Calculated properties

Within optB88-vdW, Zr3Sn [P63/mmc] is found to have a DOS near E_F (about ±0.4 eV) of 0.997 states/eV per atom.

Within HSE06 hybrid DFT, La2Ir2AlGa2 [Cm, #8] is found to have a DOS near E_F (about ±0.4 eV) of 0.474 states/eV per atom.

Ca2La2Zn2Al [R-3m, #166] (m/n superlattice, m = 2, n = 2) was studied in r²SCAN+SOC, where its DOS near E_F (about ±0.4 eV) equals 0.958 states/eV per atom.

Y3PSbAs [P4/mmm, #123] (m/n superlattice, m = 1, n = 1) was studied in MN12-SX (remark: doubtful: the k-mesh, or the interpolation on it, may be too coarse), where its DOS near E_F (about ±0.4 eV) equals 0.053 states/eV per atom.

Within LAK, Ti2Ni [I4/mmm, #139] is found to have a DOS near E_F (about ±0.4 eV) of 0.789 states/eV per atom.

Within r2SCAN meta-GGA, Mn2AlIn [P4/mmm, #123] is found to have a DOS near E_F (about ±0.4 eV) of 0.574 states/eV per atom, a spin polarisation in the vicinity of the Fermi level of -47.13 % and a highest spin moment of any atom of 3.650 Bohr magnetons.

AgCu2Br4 [P-42m, #111] was studied in DFT (PBEsol), where its DOS near E_F (about ±0.4 eV) equals 0.871 states/eV per atom.

BaCaSi4 [P6/mmm, #191] (m/n superlattice, m = 2, n = 2) was studied in DFT (PBEsol), where its DOS near E_F (about ±0.4 eV) equals 0.488 states/eV per atom.

Within DFT (PBEsol), Sc4RuCuAgGa [R-3m] (2 + 2 superlattice) is found to have a DOS near E_F (about ±0.4 eV) of 0.620 states/eV per atom.

NbNi [Pmma, #51] was studied in TM, where its DOS near E_F (about ±0.4 eV) equals 0.993 states/eV per atom.

Within optPBE-vdW, HfZrI4Cl2 [C2] (1 + 1 superlattice) (remark: doubtful) is found to have a DOS near E_F (about ±0.4 eV) of 0.540 states/eV per atom.

Within r²SCAN+D3(BJ), TaNbS4 [P-3m1, #164] (m/n superlattice, m = 2, n = 2) is found to have a DOS near E_F (about ±0.4 eV) of 0.488 states/eV per atom.

Within DFT (PBEsol), HgAsP [R3m, #160] is found to have a DOS near E_F (about ±0.4 eV) of 0.091 states/eV per atom.

MnNi4Cu3 [P4/mmm, #123] was studied in mBEEF, where its DOS near E_F (about ±0.4 eV) equals 0.859 states/eV per atom, its spin polarisation in the vicinity of the Fermi level equals -36.42 % and its highest spin moment of any atom equals 3.648 Bohr magnetons.

MoNi3Pd4 [P-4m2] was studied in HISS, where its DOS near E_F (about ±0.4 eV) equals 0.491 states/eV per atom.

Hf2Ti2PdCu [Cmmm] (1 + 1 superlattice) was studied in vdW-DF-C09, where its DOS near E_F (about ±0.4 eV) equals 0.703 states/eV per atom.

Within r2SCAN meta-GGA, LiAu2 [Fd-3m, #227] is found to have a DOS near E_F (about ±0.4 eV) of 0.261 states/eV per atom.

Within optB88-vdW, Pt2Rh2CuAl3 [Pmmm, #47] (m/n superlattice, m = 1, n = 1) is found to have a DOS near E_F (about ±0.4 eV) of 0.277 states/eV per atom.

Within MS-PBEl, Hf2RuRh [P4/mmm, #123] (m/n superlattice, m = 4, n = 4) (remark: doubtful: the cells may differ in a second way, such as a distortion that only some of them made, so their differences needn't come from the stated change) is found to have a DOS near E_F (about ±0.4 eV) of 0.549 states/eV per atom.

BaMg2AuZn [I4mm, #107] was studied in r2SCAN meta-GGA, where its DOS near E_F (about ±0.4 eV) equals 0.624 states/eV per atom.

Within r2SCAN meta-GGA, Ba2Cu2AsSb [Pmma, #51] is found to have a DOS near E_F (about ±0.4 eV) of 0.146 states/eV per atom.

vanadium(IV) telluride [P-3m1, #164] was studied in rVV10, where its DOS near E_F (about ±0.4 eV) equals 0.878 states/eV per atom, its spin polarisation in the vicinity of the Fermi level equals 63.47 %, its highest spin moment of any atom equals 1.322 Bohr magnetons, its magnetocrystalline anisotropy energy (positive for an easy axis) equals -0.262 meV atom⁻¹, its magnetocrystalline anisotropy energy density (positive for an easy axis) equals -1.569 MJ/m³ and its μ_orb of the most magnetic element equals -0.036 Bohr magnetons.

Sn4S4Se3Te [P3m1, #156] was studied in OFR2, where its DOS near E_F (about ±0.4 eV) equals 0.170 states/eV per atom.

Within HSE06 hybrid DFT, Hf3Zr3Ru4Ir2 [Pmma, #51] (m/n superlattice, m = 2, n = 2) is found to have a DOS near E_F (about ±0.4 eV) of 0.266 states/eV per atom.